Simulation summary

We ran r²SCAN+rVV10 on Y6BiP4 in Cmcm and found that its single-crystal elastic constant C11 is 152 GPa, its single-crystal elastic constant C12 is 55.7 GPa, its single-crystal elastic constant C13 is 41.5 GPa, its single-crystal elastic constant C22 is 123 GPa, its single-crystal elastic constant C23 is 53.8 GPa and its single-crystal elastic constant C33 is 134 GPa. When triclinic CuC3N3H4Cl in P-1 is calculated with r²SCAN+rVV10, the single-crystal elastic constant C11 is 94.1 GPa, the single-crystal elastic constant C12 is 22.4 GPa, the single-crystal elastic constant C13 is 38.7 GPa, the single-crystal elastic constant C22 is 40.8 GPa, the single-crystal elastic constant C23 is 14.9 GPa and the single-crystal elastic constant C33 is 23.4 GPa. We ran DFT-r2SCAN on monoclinic calcium gallium rhodium oxide (Ca2GaRhO6) in P21/c and found that its single-crystal elastic constant C44 is 98.0 GPa, its single-crystal elastic constant C55 is 77.2 GPa, its single-crystal elastic constant C66 is 74.2 GPa, its single-crystal elastic constant C15 is -4.7 GPa, its single-crystal elastic constant C25 is -6.3 GPa and its single-crystal elastic constant C35 is 0.4 GPa. We ran DFT-r2SCAN on CaFeNiGe2 in I-4m2 and found that its single-crystal elastic constant C11 is 160 GPa, its single-crystal elastic constant C12 is 42.4 GPa, its single-crystal elastic constant C13 is 65.1 GPa, its single-crystal elastic constant C33 is 148 GPa, its single-crystal elastic constant C44 is 52.4 GPa and its single-crystal elastic constant C66 is 44.3 GPa.